DFT results

Q: What does r2SCAN-D4//PBE0-D3(BJ) give for the gas-phase reaction SiH2Me2 → SiHMe + CH4?
A: The reaction enthalpy at 298 K is 237.7 kJ/mol.

Q: What does ωB97M-V//PBE0-D3(BJ) give for the gas-phase reaction Ta(NtBu)(NEtMe)3 + HF → Ta(NtBu)F(NEtMe)2 + HNEtMe (remark: not checked against measurements)?
A: The reaction enthalpy at 298 K is -92.3 kJ/mol, the Gibbs energy of reaction at 298 K and 1 bar is -108 kJ/mol, the Gibbs energy of reaction at 500 K and 1 bar is -120 kJ/mol and the Gibbs energy of reaction at 700 K and 1 bar is -131 kJ/mol.

Task: estimate the CCSD(T)//PBE0-D3(BJ) result for the gas-phase reaction InCp + H2O → In(OH) + CpH (remark: not checked against measurements).
Answer: reaction enthalpy at 298 K 71.4 kJ/mol

Task: estimate the r2SCAN-D4//ωB97X-D3(BJ) result for the gas-phase ligand exchange Pt(CH3)2(cod) + Si2H6 → PtH(CH3)(cod) + CH3SiH2SiH3 (cod: 1,5-cyclooctadiene) (remark: not checked against measurements).
Answer: reaction enthalpy at 298 K -34.0 kJ/mol

Task: estimate the ωB97M-V//PBE0-D3(BJ) result for the gas-phase reaction Ru(hfac)2(CO)2 → Ru(hfac)2(CO) + CO (hfac: hexafluoroacetylacetonate) (remark: this method missed its lab check).
Answer: reaction enthalpy at 298 K 164.1 kJ/mol

Q: What does PW6B95-D3(BJ)//ωB97X-D3(BJ) give for the gas-phase silylation reaction IrCl(CO)3 + SiH4 → Ir(SiH3)(CO)3 + HCl (remark: not checked against measurements)?
A: The reaction enthalpy at 298 K is 32.7 kJ/mol.

Q: What does CCSD(T)//PBE0-D3(BJ) give for the gas-phase reaction LuEt3 → LuHEt2 + C2H4 (remark: not checked against measurements)?
A: The reaction enthalpy at 298 K is 113.2 kJ/mol.

Q: What does ωB97M-V//PBE0-D3(BJ) in PySCF give for the gas-phase reaction SiH3CH3 → SiH2CH3 + H (remark: not checked against measurements)?
A: The reaction enthalpy at 298 K is 390.8 kJ/mol.

Task: estimate the r2SCAN-D4//ωB97X-D3(BJ) result for the gas-phase abstraction Al(CH3)2Cl + CH3 → Al(CH3)2 + CH3Cl.
Answer: reaction enthalpy at 298 K 171.4 kJ/mol

Task: estimate the PBE0-D3(BJ)//ωB97X-D3(BJ) result for the gas-phase oxidative addition WCp2 + CH4 → WH(CH3)Cp2 (remark: the same calculation in ωB97M-V missed its lab check on transition metals' reaction enthalpies; strong spin-orbit coupling is left out).
Answer: reaction enthalpy at 298 K -74.3 kJ/mol

Q: What does ωB97M-V//PBE0-D3(BJ) give for the gas-phase reaction CaCp2 + H2O → CaCp(OH) + CpH (remark: not checked against measurements)?
A: The reaction enthalpy at 298 K is 62.9 kJ/mol, the Gibbs energy of reaction at 298 K and 1 bar is 56 kJ/mol, the Gibbs energy of reaction at 500 K and 1 bar is 50 kJ/mol and the Gibbs energy of reaction at 700 K and 1 bar is 44 kJ/mol.

Q: What does ωB97M-V//ωB97X-D3(BJ) give for the gas-phase reaction CoCp(CO)2 + Si(CH3)(OSiH3)3 → Co(CH3)(CO)2 + Si(OSiH3)3(cyclo[CHCHCHCHCH]) (second reactant: a molecular model of a methyl; surface modeled: a low-k organosilicate) (remark: not checked against measurements)?
A: The reaction enthalpy at 298 K is 204.5 kJ/mol, the Gibbs energy of reaction at 100 °C and 1 bar is 188.7 kJ/mol, the Gibbs energy of reaction at 200 °C and 1 bar is 184.9 kJ/mol, the Gibbs energy of reaction at 300 °C and 1 bar is 181.0 kJ/mol and the Gibbs energy of reaction at 400 °C and 1 bar is 177.2 kJ/mol.

Task: estimate the PBE0-D3(BJ)//ωB97X-D3(BJ) result for the gas-phase abstraction Si(CH3)3(N(CH3)2) + CH3 → Si(CH2)(CH3)2(N(CH3)2) + CH4.
Answer: reaction enthalpy at 298 K -16.3 kJ/mol

Q: What does PW6B95-D3(BJ)//ωB97X-D3(BJ) give for the gas-phase proton-transfer reaction HfCl4 + N2H4 → Hf(NH2NH)Cl3 + HCl (remark: the same calculation in ωB97M-V missed its lab check on transition metals' reaction enthalpies)?
A: The reaction enthalpy at 298 K is 21.2 kJ/mol.

Task: estimate the r2SCAN-D4//PBE0-D3(BJ) result for the gas-phase reaction Ta(OEt)5 → TaH(OEt)4 + MeCHO (remark: not checked against measurements).
Answer: reaction enthalpy at 298 K 198.4 kJ/mol

Task: estimate the r2SCAN-D4//ωB97X-D3(BJ) result for the gas-phase silylation reaction NbF5 + SiHCl3 → Nb(SiCl3)F4 + HF (remark: not checked against measurements).
Answer: reaction enthalpy at 298 K 169.0 kJ/mol